BaSeO3 [P21/m] by an estimate of Ce³⁺'s light (r2SCAN+U ΔSCF and a learned potential's force constants) => estimated Ce³⁺ Stokes shift 0.40 eV, predicted full width at half maximum of each of the two Ce³⁺ emission sub-bands at 300 K 249 meV
MoSI [F-43m] by HSE06 => calculated lowest direct bandgap 1.89 eV, calculated E_g^SOC 1.66 eV
Li4EuIn [I4/mmm] by r2SCAN => theoretical density 2.96 g/cc, signed distance to the hull of all other phases (positive above) 190 meV per atom, cohesive energy (E_coh) 1.85 eV/atom, electronic DOS g(E_F) 0.56 per eV per atom
AgCd2AlS4 [I-42m] by r2SCAN+rVV10 => theoretical density 4.42 g/cc, signed distance to the hull of all other phases (positive above) 0 meV per atom, cohesive energy (E_coh) 3.57 eV/atom
(110) UNi4Pt surface [F-43m] by r2SCAN => r2SCAN molecular adsorption energy of H2O -0.75 eV
(20-21) Ti2Ni3Zn surface [P63/mmc] by r2SCAN => specific surface energy 2.17 J m⁻²
AsSe2 [C2] by r2SCAN+D4 => theoretical density 4.78 g/cc, signed distance to the hull of all other phases (positive above) 15 meV per atom
Cd4SiSe6 [Cc] by HSE06 => calculated energy band gap 1.79 eV [expt.: band gap 1.74 eV (single crystal, direct, photocurrent quantum yield spectra)]